vacancy-compensated Hf-doped rocksalt Al₀.₇₅Sc₀.₂₅N (Hf on 6.25% and vacancies on 2.08% of all cation sites), stress-free, one quasi-random Al32Sc12Hf3N48 cell / r2SCAN+rVV10 / effective coordination number of N 5.7 / mean bond length of N 2.089 Å
wurtzite Al₀.₇₅Sc₀.₂₅N with 8.33% B on the cation sublattice, (0001) film at +1% biaxial strain, one quasi-random Al32Sc12B4N48 cell / r2SCAN+rVV10 / effective coordination number of N 3.2 / mean bond length of N 1.839 Å
rock salt Al0.83Sc0.17N with In on 12.5% of the cation sites, stress-free, one quasi-random Al34Sc8In6N48 cell / r2SCAN+rVV10 / effective coordination number of N 5.7 / mean bond length of N 2.090 Å
rock salt GaN with Zn on 16.7% of the cation sites and Ta on 8.33% of the cation sites, stress-free, one quasi-random Ga36Zn8Ta4N48 cell / r2SCAN+rVV10 / effective coordination number of N 5.7 / mean bond length of N 2.117 Å
cubic zinc-blende GaN with 8.33% of the cations substituted by Mg and 8.33% by Hf, stress-free, one quasi-random Ga40Mg4Hf4N48 cell / r2SCAN+rVV10 / effective coordination number of N 4.0 / mean bond length of N 1.964 Å
layered hexagonal (held flat) Al0.67Sc0.33N with Ga on 16.7% of the cation sites, clamped to the wurtzite phase's (0001) plane at +3% biaxial strain, one quasi-random Al24Sc16Ga8N48 cell / r2SCAN+rVV10 / effective coordination number of N 4.1 / mean bond length of N 1.984 Å
cubic zinc-blende GaN with 16.7% of the cations substituted by Ca and 16.7% by Ge, stress-free, one quasi-random Ga32Ca8Ge8N48 cell / r2SCAN+rVV10 / effective coordination number of N 3.6 / mean bond length of N 1.951 Å
rock salt-type AlN:Mg,Ti (12.5% Mg, 12.5% Ti, relative to all cations), stress-free, one quasi-random Al36Mg6Ti6N48 cell / r2SCAN+rVV10 / effective coordination number of N 5.9 / mean bond length of N 2.044 Å
cubic zinc-blende GaN with 25% of the cations substituted by Zn and 25% by Si, stress-free, one quasi-random Ga24Zn12Si12N48 cell / r2SCAN+rVV10 / effective coordination number of N 3.6 / mean bond length of N 1.880 Å
cubic zinc-blende GaN with 16.7% of the cations substituted by Mg and 8.33% by Nb, stress-free, one quasi-random Ga36Mg8Nb4N48 cell / r2SCAN+rVV10 / effective coordination number of N 3.9 / mean bond length of N 1.963 Å
titanium-doped wurtzite Al₀.₇₅Sc₀.₂₅N (18.8% of the cation sites) with 6.25% compensating cation vacancies, stress-free, one quasi-random Al24Sc12Ti9N48 cell / r2SCAN+rVV10 / effective coordination number of N 3.6 / mean bond length of N 1.945 Å
layered hexagonal AlN co-doped with 12.5 cat% Mg and 12.5 cat% Sn, held flat, stress-free, one quasi-random Al36Mg6Sn6N48 cell / r2SCAN+rVV10 / effective coordination number of N 4.4 / mean bond length of N 1.980 Å
wurtzite Ga₀.₇₅Sc₀.₂₅N with 4.17% B on the cation sublattice, stress-free, one quasi-random Ga34Sc12B2N48 cell / r2SCAN+rVV10 / effective coordination number of N 3.7 / mean bond length of N 1.946 Å
Al₀.₆₇Sc₀.₃₃N in the flat-layer P6_3/mmc-type hexagonal structure (planarity imposed), 8.33% of cation sites occupied by B, clamped to the wurtzite phase's (0001) plane at +1% biaxial strain, one quasi-random Al28Sc16B4N48 cell / r2SCAN+rVV10 / effective coordination number of N 3.2 / mean bond length of N 1.840 Å
tetragonal (P42/nmc) HfO2 with N on 1.56% of the anion sites and F on 1.56% of the anion sites, stress-free, Hf32O62NF cell / r2SCAN+rVV10 / effective coordination number of N 3.8 / mean bond length of N 2.110 Å
wurtzite GaN with Li on 4.17% of the cation sites and Si on 8.33% of the cation sites, stress-free, one quasi-random Ga42Si4Li2N48 cell / r2SCAN+rVV10 / effective coordination number of N 3.9 / mean bond length of N 1.920 Å
ZB Ga₀.₇₅Sc₀.₂₅N containing 16.7% lutetium (cation basis), stress-free, one quasi-random Ga28Sc12Lu8N48 cell / r2SCAN+rVV10 / effective coordination number of N 3.9 / mean bond length of N 2.018 Å
wurtzite Al0.75Sc0.25N with Y on 16.7% of the cation sites, (0001) film at -1% biaxial strain, one quasi-random Al28Sc12Y8N48 cell / r2SCAN+rVV10 / effective coordination number of N 3.6 / mean bond length of N 1.965 Å
AlN (wurtzite), Zn content 16.7% and Si content 16.7% of cation sites, (0001) film at -2% biaxial strain, one quasi-random Al32Zn8Si8N48 cell / r2SCAN+rVV10 / effective coordination number of N 3.7 / mean bond length of N 1.850 Å
Al₀.₆₇Sc₀.₃₃N in the flat-layer P6_3/mmc-type hexagonal structure (planarity imposed), 2.08% of cation sites occupied by Y, stress-free, one quasi-random Al31Sc16YN48 cell / r2SCAN+rVV10 / effective coordination number of N 4.6 / mean bond length of N 2.021 Å
zinc blende GaN with Mg on 25% of the cation sites and Nb on 12.5% of the cation sites, stress-free, one quasi-random Ga30Mg12Nb6N48 cell / r2SCAN+rVV10 / effective coordination number of N 3.8 / mean bond length of N 1.973 Å
GaN (wurtzite), Mg content 12.5% and Hf content 12.5% of cation sites, stress-free, one quasi-random Ga36Mg6Hf6N48 cell / r2SCAN+rVV10 / effective coordination number of N 3.9 / mean bond length of N 1.974 Å
layered hexagonal GaN co-doped with 16.7 cat% Zn and 16.7 cat% Ti, held flat, stress-free, one quasi-random Ga32Zn8Ti8N48 cell / r2SCAN+rVV10 / effective coordination number of N 3.8 / mean bond length of N 1.970 Å
antipolar orthorhombic (Pbca) HfO2 with V on 12.5% of the cation sites and N on 6.25% of the anion sites, stress-free, one quasi-random Hf28V4O60N4 cell / r2SCAN+rVV10 / effective coordination number of N 1.0 / mean bond length of N 1.634 Å
rock salt-type AlN:Mg,Hf (4.17% Mg, 4.17% Hf, relative to all cations), stress-free, one quasi-random Al44Mg2Hf2N48 cell / r2SCAN+rVV10 / effective coordination number of N 5.9 / mean bond length of N 2.034 Å
wurtzite Al0.67Sc0.33N with Zn on 8.33% of the cation sites and O on 8.33% of the anion sites, stress-free, one quasi-random Al28Sc16Zn4N44O4 cell / r2SCAN+rVV10 / effective coordination number of N 3.8 / mean bond length of N 1.947 Å / effective coordination number of O 3.7 / mean bond length of O 2.015 Å
layered hexagonal (held flat) Al0.67Sc0.33N with Ga on 8.33% of the cation sites, clamped to the wurtzite phase's (0001) plane at +1% biaxial strain, one quasi-random Al28Sc16Ga4N48 cell / r2SCAN+rVV10 / effective coordination number of N 3.8 / mean bond length of N 1.936 Å
wurtzite Al₀.₆₇Sc₀.₃₃N with 16.7% Y on the cation sublattice, (0001) film at +3% biaxial strain, one quasi-random Al24Sc16Y8N48 cell / r2SCAN+rVV10 / effective coordination number of N 3.7 / mean bond length of N 2.028 Å
layered hexagonal GaN co-doped with 12.5 cat% Ca and 12.5 cat% Zr, held flat, stress-free, one quasi-random Ga36Ca6Zr6N48 cell / r2SCAN+rVV10 / effective coordination number of N 3.6 / mean bond length of N 2.010 Å
wurtzite Al₀.₆₇Sc₀.₃₃N with Ti on 2.08% of the cation sites and C on 2.08% of the anion sites, stress-free, one quasi-random Al31Sc16TiCN47 cell / r2SCAN+rVV10 / effective coordination number of N 3.8 / mean bond length of N 1.947 Å / effective coordination number of C 3.6 / mean bond length of C 2.022 Å
rock salt Al0.67Sc0.33N with Y on 16.7% of the cation sites, stress-free, one quasi-random Al24Sc16Y8N48 cell / r2SCAN+rVV10 / effective coordination number of N 5.4 / mean bond length of N 2.152 Å
AlN (wurtzite), Be content 16.7% and Si content 16.7% of cation sites, stress-free, one quasi-random Al32Be8Si8N48 cell / r2SCAN+rVV10 / effective coordination number of N 3.8 / mean bond length of N 1.837 Å